DFT results

With r2SCAN+rVV10//rev-vdW-DF2, we obtain for Ru(CF3C(O)CC(CF3)O) adsorbed on Ru(0001) (remark: the same calculation in rev-vdW-DF2 missed its lab check) a formation energy (against Ru(s), H2O(g), CH4(g), HF(g) and H2(g)) of 9.88 eV.
Calculations on adsorbed B2 on Ir(111) with rev-vdW-DF2 (remark: this method missed its lab check) yield a formation energy (against BH3(g) and H2(g)) of -2.80 eV.
With RPBE//rev-vdW-DF2, we obtain for SiCl_ad on the Si-terminated (112) facet of tetragonal MoSi2 in the presence of 7.3 preadsorbed silicon atoms per nm² (surface cell area 1.24 nm²) (remark: the same calculation in rev-vdW-DF2 missed its lab check on clean surfaces; the surface itself rearranges; the layer rearranges into a lower form than its reference; the search may have missed a lower arrangement of the layer) a formation energy (against SiH4(g), HCl(g) and H2(g)) of -0.59 eV and a change in adsorption energy from the clean surface (positive if weaker) of 0.03 eV.
Calculations on adsorbed MoO(acac) on the molybdenum (110) surface (acac: acetylacetonate) with RPBE//rev-vdW-DF2 (remark: the same calculation in rev-vdW-DF2 missed its lab check) yield a formation energy (against Mo(s), CH4(g), H2O(g) and H2(g)) of 4.31 eV.
With HISS, we obtain for nitrogen incorporated in place of oxygen in an amorphous Ga-Zn-O network (Ga-to-Zn ratio of 1 to 5) (n-type limit (E_F at the CBM), chemical potentials set by ½N2 and ½O2, original first shell of the O site: Ga at 1.81 Å, Zn at 1.86 and 1.92 Å) (remark: a learned potential made the glass; not checked against measurements, and a related check on crystals missed; one site in one model) a formation energy (charge -1) of 3.88 eV.
Calculations on oxygen interstitial in a-InGaZnO4 (at a site where it rests at charge 0 as a peroxide ion, with O bonded to Zn at 1.97 Å, Zn at 2.02 Å, In at 2.52 Å, and O bonded to Ga at 1.92 Å, In at 2.23 Å, Fermi level at the conduction band minimum, against ½O2) with HISS (remark: a learned potential made the glass; not checked against measurements, and a related check on crystals missed; one site in one model) yield a formation energy (charge 0) of 0.79 eV and a formation energy (charge -2) of -1.66 eV.
Calculations on Rh(CO)3(ads) on CO-precovered Rh(111) with a CO areal density of 4.0 × 10^14 cm⁻² (surface cell area 1.01 nm²) with r2SCAN+rVV10//rev-vdW-DF2 (remark: the same calculation in rev-vdW-DF2 missed its lab check on clean surfaces; the slab's lower magnetic state isn't used) yield a formation energy (against Rh(s), CH4(g), H2O(g) and H2(g)) of 3.83 eV and a change in adsorption energy from the clean surface (positive if weaker) of 0.14 eV.
Calculations on interstitial oxygen in amorphous indium gallium oxide (In:Ga = 3:1) (at a site where it rests at charge 0 as a peroxide ion, with O bonded to In at 2.13 Å, In at 2.32 Å, In at 2.38 Å, and O bonded to In at 2.14 Å, In at 2.15 Å, Fermi level at the conduction band minimum, against ½O2) with HISS (remark: a learned potential made the glass; not checked against measurements, and a related check on crystals missed; one site in one model) yield a formation energy (charge 0) of 1.08 eV.
With HISS, we obtain for H_i in the interfacial region of Si4O5N2 on Si(001) (1.3 Å into the Si from interface 1, bonded to 1 Si at charge +1, bonded to 1 Si at charge -1, Fermi level at the VBM of Si, against H2 molecules) (remark: one site in one model; includes a wider rearrangement of the stack; its depth differs with its charge; not checked against measurements) a formation energy (charge +1) of -0.48 eV.
Calculations on interstitial oxygen in amorphous indium gallium oxide (In:Ga = 1:2) (peroxo site, q = 0 geometry: d(O–Ga) = 1.95 Å, d(O–In) = 2.25 Å, d(O′–Ga) = 1.97 Å, d(O′–In) = 2.30 Å, E_F = E_C, vs. ½O2) with DFT-HSE06 (remark: a learned potential made the glass; not checked against measurements, and a related check on crystals missed; a single hole may be bound too weakly; one site in one model; includes a lasting rearrangement of the glass; a lower form of another sort isn't counted) yield a formation energy (charge -1) of 0.26 eV.
Calculations on the nitrogen-on-oxygen substitutional defect in amorphous indium-gallium-zinc oxide (In:Ga:Zn molar ratio of 2:2:1) (E_F at CBM, vs. ½N2 and ½O2, original O-site coordination: 1 Zn (1.91 Å) + 3 In (2.14, 2.18, 2.25 Å)) with DFT-HSE06 (remark: a learned potential made the glass; not checked against measurements, and a related check on crystals missed; a single hole may be bound too weakly; one site in one model) yield a formation energy (charge 0) of 4.95 eV.
Calculations on SiHOCH(CH2N(CH3)2)(CH3) adsorbed on Ni/Si-terminated NiSi(010) (axes b < a < c) with optB88-vdW//rev-vdW-DF2 (remark: the same calculation in rev-vdW-DF2 missed its lab check) yield a formation energy (against CH4(g), NH3(g), H2O(g), SiH4(g) and H2(g)) of 1.85 eV.
Calculations on CH3CH(CH3)NCHCNC(CH2)CH2 adsorbed on Ni(111) with rev-vdW-DF2 (remark: this method missed its lab check) yield a formation energy (against CH4(g), NH3(g) and H2(g)) of 7.32 eV.
Calculations on the nitrogen-on-oxygen substitutional defect in amorphous indium-gallium-zinc oxide (In:Ga:Zn molar ratio of 3:1:2) (for E_F at the conduction band minimum and ½N2 and ½O2 reservoirs, at the oxygen site formerly bound to indium at 2.08, 2.09 and 2.12 Å) with DFT-r2SCAN (remark: a learned potential made the glass; not checked against measurements, and a related check on crystals missed; a single hole may be bound too weakly; one site in one model) yield a formation energy (charge 0) of 4.48 eV.
Calculations on AlH(CH3) adsorbed on Al/Ni-terminated NiAl(110) precovered with 8.5 CO per nm² (0.94 nm² cell) with rev-vdW-DF2 (remark: this method missed its lab check on clean surfaces; the layer rearranges into a higher form than its reference, and a lower one may exist) yield a formation energy (against Al(s) and CH4(g)) of 0.12 eV.
Calculations on F_O in a-Ga2O3 (for E_F at the conduction band minimum and ½F2 and ½O2 reservoirs, at the oxygen site formerly bound to gallium at 1.85, 1.85 and 1.96 Å) with HSE06 (relaxed in HSE06) (remark: a learned potential made the glass; not checked against measurements; one site in one model) yield a formation energy (charge +1) of -0.31 eV.
Calculations on an extra hydrogen atom in an interstitial position near the boundary between HfO2/SiO2 and the (001) face of Si0.5Ge0.5 strained to match silicon (0.3 Å into the Si0.5Ge0.5 from interface 1, the upper (001) face of Si0.5Ge0.5 against SiO2, bonded to 1 Ge + 1 Si at charge +1, bonded to 1 Si at charge -1, Fermi level at the VBM of Si0.5Ge0.5, against H2 molecules) with HISS (remark: one site in one model; a lower state of another sort isn't counted; not checked against measurements) yield a formation energy (charge 0) of 1.36 eV.
With r2SCAN+rVV10//rev-vdW-DF2, we obtain for CH2C(CH)CH2(ads) on IrAl(110) with Al/Ir termination (remark: the same calculation in rev-vdW-DF2 missed its lab check) a formation energy (against CH4(g) and H2(g)) of 4.44 eV.
With DFT-r2SCAN, we obtain for interstitial chlorine in amorphous indium zinc oxide (In:Zn = 5:1) (at a site where it rests at charge -1 as a chloride ion, with Cl bonded to Zn at 2.41 Å, Zn at 2.42 Å, In at 2.83 Å, Fermi level at the conduction band minimum, against ½Cl2) (remark: a learned potential made the glass; not checked against measurements; one site in one model) a formation energy (charge -1) of -0.93 eV.
With RPBE//rev-vdW-DF2, we obtain for adsorbed CCHCCHC on Co(0001) (remark: the same calculation in rev-vdW-DF2 missed its lab check) a formation energy (against CH4(g) and H2(g)) of 8.16 eV.
Calculations on amorphous indium gallium zinc oxide (In:Ga:Zn = 2:1:3 in atomic ratio) with interstitial oxygen (at a site where it rests at charge 0 as a peroxide ion, with O bonded to Zn at 1.95 Å, Zn at 2.13 Å, In at 2.24 Å, and O bonded to Zn at 2.02 Å, Ga at 2.16 Å, Zn at 2.47 Å, Fermi level at the conduction band minimum, against ½O2) with DFT-r2SCAN (remark: a learned potential made the glass; not checked against measurements, and a related check on crystals missed; one site in one model) yield a formation energy (charge 0) of 0.67 eV.
Calculations on nitrogen incorporated in place of oxygen in an amorphous In-Ga-O network (In-to-Ga ratio of 2 to 1) (O site with In nearest neighbors at 2.12, 2.15, 2.24 and 2.26 Å before doping, E_C − E_F = 0, energies referred to ½N2 and ½O2) with DFT-r2SCAN (remark: a learned potential made the glass; not checked against measurements, and a related check on crystals missed; one site in one model) yield a formation energy (charge +1) of 4.57 eV and a formation energy (charge -1) of 4.14 eV.
With r2SCAN+rVV10//rev-vdW-DF2, we obtain for Co(CH3C(O)CHC(CH2)O) adsorbate on CoSi2(111) with Si termination (remark: the same calculation in rev-vdW-DF2 missed its lab check) a formation energy (against Co(s), CH4(g), H2O(g) and H2(g)) of 4.80 eV.
With r2SCAN+rVV10//rev-vdW-DF2, we obtain for Al(N(CH3)3) adsorbed on Pt(111) (remark: the same calculation in rev-vdW-DF2 missed its lab check) a formation energy (against Al(s), CH4(g), NH3(g) and H2(g)) of -1.05 eV.